Calculated properties

[r2SCAN+rVV10] otherwise H-passivated Si(110) surface, reaction GeH3CH3(g) → GeH2CH3* + H* (dissociative adsorption) at two bonded surface atoms (bare Si and bare Si), 1.25 nm² surface cell: d(Ge–Si) at the TS (bond formed) = 3.00 Å, d(H–Si) at the TS (bond formed) = 1.59 Å, R(Ge-H) in the transition-state geometry, bond broken = 1.85 Å, lower bound on ν_imag at the transition state = 178 cm^-1